PbGeO3 (Pmmn) by rev-vdW-DF2 (remark: without LO-TO splitting) => top optical phonon 788 cm-1
Ba2IrNiO6 (Fm-3m) by DFT (PBEsol) (remark: doubtful; without LO-TO splitting) => top optical phonon 683 cm-1